Formula	Case	Functional	Remark	Result
gas-phase dissociative ionization e⁻ + InH2(NMe2) → InH2 + NMe2⁺ (rearranged) + 2 e⁻	-	ωB97M-V//ωB97X-D3(BJ)	not checked against measurements	thermodynamic threshold energy at 0 K 8.45 eV
the gas-phase reaction Cu(acac)(CNMe) → Cu(acac) + CNMe	CNMe: methyl isocyanide, acac: acetylacetonato	a collision-limit estimate on PBE0-D3(BJ)	not checked against measurements	upper-limit estimate of log10(k_∞ / s⁻¹) at T = 200 °C -2.6; upper-limit estimate of log10(k_∞ / s⁻¹) at T = 300 °C 0.9; upper-limit estimate of log10(k_∞ / s⁻¹) at T = 400 °C 3.3